Calculated properties

## amorphous InGaZnO4 of low density (5.24 g/cm³), O atom (bonded to 1 Ga and 2 Zn; to 2 Ga and 1 Zn without the defect; 3.17 Å from the defect) at interstitial H (charge +1; as a hydroxyl; nearest metals In at 2.6 Å, Zn at 2.6 Å, Ga at 2.7 Å, In at 2.8 Å and Zn at 2.8 Å)
LAK on r2SCAN geometries results
remark: such values missed their lab check; a learned potential made the glass
¹⁷O quadrupolar coupling constant C_Q: 4.13 MHz

## amorphous In-Zn oxide (In:Zn = 1:5), O atom (neighbours Zn at 1.94 Å (which has 3 O), Zn at 2.00 Å (4 O), Zn at 2.00 Å (4 O), Zn at 2.09 Å (4 O); 2.35 Å from the defect) at an O vacancy (charge +2; the missing O was bonded to 4 Zn; nearest metals Zn at 2.0 Å, Zn at 2.4 Å, Zn at 2.4 Å, Zn at 2.5 Å and Zn at 3.2 Å)
r²SCAN results
remark: not checked against measurements; a learned potential made the glass; includes a lasting rearrangement of the glass; without the cell's charged background, about 0.2 eV higher per unit of positive charge; with the core hole its sign may differ
ΔEB(O 1s, initial state) with respect to the pristine-film O average: 0.48 eV
initial-state chemical shift of the O 1s XPS binding energy from the same atom's defect-free value: 0.74 eV